a single Ir adatom on bare C54-TiSi2(001) was studied in r2SCAN+rVV10 (remark: this method missed its lab check on metal adatoms; a lower site may have been missed; the adatom is metastable, as it's lower once it enters or rearranges the surface; the thin slab distorts; the surface is metastable, as it has a lower form), where its E_b of the adatom relative to the free atom (negative = bound) equals -7.614 eV. one Sb adatom on Cl/Si(100)-(2×1) with Cl–Si–Si–Cl dimers was studied in r2SCAN+rVV10 (remark: not checked against measurements; the adatom is metastable, as it's lower once it enters or rearranges the surface), where its E_b of the adatom relative to the free atom (negative = bound) equals -0.154 eV. Within r2SCAN+rVV10, a single Ag adatom on Cu(111) under 3% of biaxial compression (remark: this method missed its lab check on metal adatoms) is found to have an E_b of the adatom relative to the free atom (negative = bound) of -2.732 eV. Within r2SCAN+rVV10, a single W adatom on Al(111) with Pb in a quarter of its top layer (remark: this method missed its lab check on metal adatoms; the adatom is metastable, as it's lower once it enters or rearranges the surface; the added element's arrangement is assumed) is found to have an E_b of the adatom relative to the free atom (negative = bound) of -4.772 eV. Within r2SCAN+rVV10, an isolated Ru adatom on Pt(111) under 3% biaxial tensile strain (remark: this method missed its lab check on metal adatoms; the slab's magnetism may be an artefact) is found to have an E_b of the adatom relative to the free atom (negative = bound) of -5.197 eV. Within r2SCAN+rVV10, a single Ag adatom on monolayer h-BN (remark: this method missed its lab check on metal adatoms) is found to have an E_b of the adatom relative to the free atom (negative = bound) of -0.294 eV. Within r2SCAN+rVV10, a single Fe adatom on Ru(10-10) (remark: this method missed its lab check on metal adatoms; the slab's magnetism may be an artefact) is found to have an E_b of the adatom relative to the free atom (negative = bound) of -4.773 eV. Within r2SCAN+rVV10, O/NiAl(110) (single adatom, bare surface) (remark: not checked against measurements) is found to have an E_b of the adatom relative to the free atom (negative = bound) of -6.116 eV. a single Fe adatom on Rh(110) was studied in r2SCAN+rVV10 (remark: this method missed its lab check on metal adatoms; the slab's magnetism may be an artefact), where its E_b of the adatom relative to the free atom (negative = bound) equals -4.951 eV. Within rev-vdW-DF2, a single Mn adatom on diamond(111) with one H on each top C atom (remark: the same calculation in r2SCAN+rVV10 missed its lab check on metal adatoms) is found to have an E_b of the adatom relative to the free atom (negative = bound) of -0.158 eV. a single Nb adatom on θ-TaN(0001), with a full layer of NH in the places of the next N was studied in rev-vdW-DF2 (remark: the same calculation in r2SCAN+rVV10 missed its lab check on metal adatoms; the adatom is metastable, as it's lower once it enters or rearranges the surface; it has partly or wholly broken a bond of the surface; an idealized termination), where its E_b of the adatom relative to the free atom (negative = bound) equals -7.261 eV. a single Co adatom on Mo(110) with Zn in a quarter of its top layer was studied in GGA-PBEsol (remark: the same calculation in r2SCAN+rVV10 missed its lab check on metal adatoms; the added element's arrangement is assumed), where its E_b of the adatom relative to the free atom (negative = bound) equals -5.052 eV.